Simulation summary

- rhombohedral intermetallic SrPdZn2 in R3m, no. 160: LDA (VWN) calculated band gap 0.00 eV
- tetragonal potassium sodium zinc telluride (KNaZnTe2) in I-4m2, no. 119: evGW0@r²SCAN calculated smallest direct gap 2.285 eV
- monoclinic Zn2Y2Cu2As3P in Cm, no. 8, +2% biaxial strain in the (001) plane, other dimensions held: r²SCANh+SOC calculated band gap 0.58 eV
- trigonal magnesium zinc oxide (Mg2ZnO3) in P3m1, no. 156, at 12 GPa: PBEsol calculated band gap 2.05 eV
- orthorhombic Pb4SeS2Te in Pmmm, no. 47: LDA (remark: doubtful: it includes the strain energy of another functional's geometry) formation energy -0.45 eV/atom
- orthorhombic V3CN2 in Ima2, no. 46, on the lattice of Ta3CN2: r2SCAN density of states within about 0.4 eV of the Fermi level 0.401 states/eV per atom
- orthorhombic La3GeS2 in Immm, no. 71: r2SCAN density of states within about 0.4 eV of the Fermi level 0.343 states/eV per atom, highest zone-centre vibration of the computed cell 234.8 cm⁻¹
- Mg2AlNbO6 in R3: r2SCAN (remark: without LO-TO splitting) highest zone-center phonon 802 cm-1
- trigonal W2MoS5Te in P3m1, no. 156: HISS calculated band gap 0.68 eV
- rhombohedral TiTeH2 in R-3m, no. 166: PBEsol+DMFT largest lasting moment of a d shell in the paramagnet 0.075 μB, largest instantaneous moment of a d shell 1.586 μB, mass enhancement of the quasiparticles 1.127
- cubic yttrium germanide (YGe3) in Pm-3m, no. 221: TM volume 19.0 Å³/atom
- Rb4AuCl3 in Cmmm: r2SCAN volume 37.6 Å³/atom